Calculated properties

Calculations on ThRhAs (space group F-43m) with HSE yield a calculated band gap Eg of 1.22 eV.
With r2SCAN0, we obtain for BeZn3TeS3 (space group No. 44) (Cm atomic arrangement with 42% mixed pairs) a calculated band gap Eg of 3.15 eV.
With r²SCAN, we obtain for Tl2CdTe2 (space group P21/m) a calculated band gap Eg of 0.34 eV.
With HSE, we obtain for SnGe5N8 (space group F-43m) a calculated band gap Eg of 3.16 eV.
With vdW-DF2, we obtain for CdIr2Ga2 (space group No. 127) (in the MgIr2Ga2 lattice) a calculated band gap Eg of 0.00 eV.
With HSE12s, we obtain for RhSn2 (space group No. 140) (biaxial ε∥ = +2%, (110) plane) a calculated band gap Eg of 0.00 eV. Experimentally, unstrained RhSn2 (C16, I4/mcm) has a band gap of 0 eV (a metal, no gap).
With r2SCAN+rVV10, we obtain for ethenetetracarbonitrile (C6N4) (space group No. 14) a calculated band gap Eg of 2.44 eV.
With SOGGA, we obtain for Mn2CoIn (space group No. 216) (biaxial ε∥ = +1.2%, (001) plane) (remark: doubtful) a calculated band gap Eg of 0.00 eV.
With GAM, we obtain for LaIn2 (space group Cmmm) (remark: doubtful: it relaxed to a cell whose proportions differ from the given one's by over 8%) a calculated band gap Eg of 0.00 eV.
With HSE, we obtain for wurtzite gallium monoarsenide (space group No. 186) (+3% equibiaxial strain in (11-20), other strain components zero) a calculated band gap Eg of 0.69 eV. Experiment gives unstrained GaAs (sphalerite, F-43m) a band gap of 1.42 eV (298 K).
With GGA-PBEsol, we obtain for Lu2FeO4 (space group No. 139) a calculated band gap Eg of 0.00 eV.
With sX-LDA, we obtain for cubic silver(I) phosphate (uniaxial strain ∥ [001]: -0.8%) a calculated band gap Eg of 1.85 eV.
Calculations on BaPbCoGe2 (space group No. 107) (in the BaPbRhGe2 lattice) with PBEsol+DMFT yield a calculated band gap Eg of 0.00 eV.
Calculations on Cu4Ga4Se7Te (space group No. 156) with HSE06+D3(BJ) yield a calculated band gap Eg of 0.00 eV.
Calculations on ordered W0.25Mo0.75Se2 (space group No. 187) (biaxial ε∥ = -1%, (0001) plane) with GW (G0W0@r2SCAN) yield a calculated band gap Eg of 1.34 eV.
With HSE, we obtain for TiVCr2N4 (space group No. 47) (at 6 GPa) (remark: doubtful) a calculated band gap Eg of 0.00 eV.